We ran r2SCAN+rVV10 on the (2-1-16) surface of Si5O(PO4)6 [R-3] and found that its ionization potential is 8.18 eV.
We ran hybrid DFT (HSE06) on GaHg₂NaSe₄ [I4̄] and found that its calculated least direct gap is 1.17 eV, its calculated band gap with spin-orbit coupling is 1.05 eV, its density is 5.95 g/cm³ and its energy above competing phases is 33 meV/atom.